Simulation summary

1. Pb₆S₅ [#12]: DFT-HSE06 theoretical band gap 0.00 eV
2. t-hafnia: DFT-HSE06 theoretical band gap 6.36 eV [observed: HfO2 (phase not stated): band gap = 5.8 eV (approximate value)]
3. ilmenite-type zinc metagermanate: DFT-r2SCAN E_form -1.76 eV/atom
4. Mg₂SeS [#166]: DFT-HSE06 theoretical band gap 2.89 eV